Simulation summary

Task: estimate the r2SCAN result for a self-trapped hole in Pb2(SO4)F2 (C2/c).
Answer: E$_{ST}$ 0.35 eV, level energy relative to the VBM (E − E$_{VBM}$) 1.85 eV and strain energy of the distorted lattice 1.50 eV

Q: What does r2SCAN give for a self-trapped hole (STH) in calcium iridium phosphide (CaIr$_2$P$_2$) (P3$_2$21, No. 154) (remark: no self-trapped carrier was found)?
A: The E$_{ST}$ is 0.00 eV.